Computed values

r2SCAN+rVV10 predicts that SiCO4 (Pmn21) has an energy of formation of -2.2 eV/atom. r2SCAN+rVV10 predicts that Pt2Te3 (P-3m1) has a net moment of 0.0 μB/atom.